When the band of the symmetric C-H stretch of CH2 bonded to C and N (2 modes per cell) at the reacting site before the step O-SiH2(NEt2)* + H2O → O-SiH2(OH)* + HNEt2 (earlier: SiH2(NEt2)2 binds at O-H and loses NEt2 as HNEt2) on amorphous InGaZnO₄ surface with 6.9 OH groups per nm² (slab model with a cell area of 1.2 nm²) is calculated with rev-vdW-DF2 (remark: such values missed their lab check in r2SCAN+rVV10; one small patch, and a learned potential made the glass), the harmonic vibrational frequency (intensity-weighted average) is 2906 cm⁻¹.
When a C atom (in C5HF6O2; bonded to O and 2 C, and to N of the surface) of reacted hexafluoroacetylacetone (enol) (split into C5HF6O2 (on Ga and N) and H (on N)) on GaN(101̄0) (clean surface) (coverage 1.01 × 10¹⁴ cm⁻²) is calculated with r2SCAN+rVV10 (remark: other products may be lower), the C-O bond distance is 1.38 Å, the min. C-C bond distance is 1.52 Å, the maximum bond distance r_max(C–C) is 1.56 Å, the adsorbate–surface C–N bond length is 1.53 Å and the height along the surface normal, measured from the adsorbate-free slab's topmost heavy atom is 1.5 Å.
When S substituting for Ge at the 30° Shockley partial in germanium (Fd3̄m) (Burgers vector 1/6⟨112⟩, line along ⟨110⟩, glide plane (111), core structure: glide set, with its core atoms paired along the line, one defect per 16.1 Å of line) is calculated with DFT-r2SCAN (remark: this method missed its lab check in Si), the defect–dislocation interaction energy, attraction counted as positive, Fermi energy 0.09 eV above the valence band edge is 1.08 eV and the defect–dislocation interaction energy, attraction counted as positive, Fermi energy 0.23 eV above the valence band edge is 1.22 eV.
When one impact of a neutral 25 eV Ar atom on β-Si3N4(0001) with 6.0 NH2 and 6.0 NH per nm², after 4.0 exchanges per nm² of NH2 for F (incident along the normal, on a line that passes 1.43 Å from F 0.2 Å below the top and 1.64 Å from H 0.8 Å below the top, slab at 0 K, depths below the host's highest atom, negative above it) is calculated with r2SCAN molecular dynamics (remark: one trajectory, not a mean), the distance from the projectile to the nearest atom at 1.2 fs is 3.22 Å, the distance from the projectile to the nearest atom at 7.1 fs is 2.65 Å, the distance from the projectile to the nearest atom at 13 fs is 2.16 Å, the distance from the projectile to the nearest atom at 19 fs is 1.86 Å, the distance from the projectile to the nearest atom at 26.9 fs is 1.89 Å and the distance from the projectile to the nearest atom at 31.4 fs is 1.80 Å.
When the band of the symmetric Al-C stretch of CH3 bonded to Al (one mode per cell) at the reacting site after the step O-SiMe3* + AlMe3 → O-AlMe2* + SiMe4 (earlier: SiMe3(NMe2) binds at O-H and loses NMe2 as HNMe2) on (101)-oriented alpha-cristobalite SiO₂ with 4.9 Q3 Si-OH surface sites per nm² (slab model with a cell area of 1.6 nm²) is calculated with r2SCAN+rVV10 (remark: the product may have lower forms; less sure, as it couples to atoms that were held), the proportion of the band due to the named motion is 74 %.
When SiH₃ adsorbed at Ru(101̄5) with 2.4 nm⁻² of pre-adsorbed Me-amd (1.69 nm² cell, Me-amd: N,N'-dimethylacetamidinate) is calculated with RPBE//rev-vdW-DF2 (remark: the same calculation in rev-vdW-DF2 missed its lab check on clean surfaces; an adsorbed state may be short-lived), the E_f (vs. SiH₄(g), H₂(g)) is -1.32 eV.
We ran HSE06 ΔSCF on r2SCAN+rVV10 geometries on an F atom (bonded to Si of the surface) of reacted SF4 (split into F3S (on Ge) and F (on Si)) on (100)-oriented Si₀.₅Ge₀.₅ in the 2×1 dimer reconstruction with one chemisorbed H at every dimer atom (coverage 0.82 × 10¹⁴ cm⁻²) (remark: its lab check passed, but had no case like this; one random arrangement of the alloy; other products may be lower) and found that its F 1s core-level binding energy (CLBE, from the surface's pre-adsorption vacuum level, aligned to one measured peak) is 690.14 eV.
We ran DFT-HSE06 on interstitial fluorine in amorphous indium zinc oxide (In:Zn = 5:1) (averaged over sites) (remark: a learned potential made the glass; not checked against measurements; a lower hop is often missed; one hop doesn't show how mobile it is) and found that its lowest single-hop migration barrier of F, charge -1 is 0.99 eV.
When the reaction Cl* + H* → HCl(g) (recombinative desorption) at two top atoms that face each other across a trough (In-Cl and As-H) on otherwise clean InAs(110) (1.57 nm² cell) is calculated with transition-state theory on HSE06-D3(BJ)//r2SCAN+rVV10 (remark: r2SCAN+rVV10 missed its lab check on barriers; the products lie above the transition state), the log10 of k in 1/s for the activated step at a temperature of 400 °C is 8.9, the log10 of k in 1/s for the activated step at a temperature of 550 °C is 9.5 and the log10 of k in 1/s for the activated step at a temperature of 700 °C is 10.0.
When a free-standing 3.95 nm thick (110) film of Ir (Fm-3m) (29 atomic layers, 300 K, current along [001]) is calculated with RPBE on rescaled r2SCAN geometries (remark: not checked against measurements; a lower magnetic state may have been missed), the ballistic-limit G/W (chemical potential shift Δμ = -0.2 eV) is 61.8 G₀/nm, the ballistic-limit G/W (chemical potential shift Δμ = -0.1 eV) is 65.3 G₀/nm, the ballistic-limit G/W (chemical potential shift Δμ = +0.1 eV) is 69.3 G₀/nm and the ballistic-limit G/W (chemical potential shift Δμ = +0.2 eV) is 72.2 G₀/nm.
When a surface Hf atom (bonded to 6 O and N, and to F of the adsorbate; 1.5 Å below the adsorbate-free surface's top heavy atom) beside intact adsorbed BF3 on aminated (001)-oriented monoclinic HfO₂ with surface densities of 3.8 nm⁻² for bridging NH₂ and 3.8 nm⁻² for bridging OH (coverage 0.95 × 10¹⁴ cm⁻²) is calculated with r2SCAN ΔSCF on r2SCAN+rVV10 geometries (remark: its lab check passed, but had no case like this; the surface is metastable, as it has a lower form; its calibration, in a metal, may not carry over; less sure for a transition metal in a compound), the Hf 4f7/2 core-level binding energy (CLBE, from the surface's pre-adsorption vacuum level, aligned to one measured peak) is 21.18 eV.
When the third transition state in the aqueous cleavage of the Ti-O bond of TiF3-OSi(OH)3 (a cluster model of a silicate of Ti) by HF2⁻ (3 further explicit waters, etchant at 1 mol/L, a path on which the metal first binds the new group; at this point: H transfer) is calculated with B3LYP-D4/C-PCM, the r(Ti–O_leaving) is 2.106 Å and the magnitude of the imaginary frequency ν‡ is 570 cm⁻¹.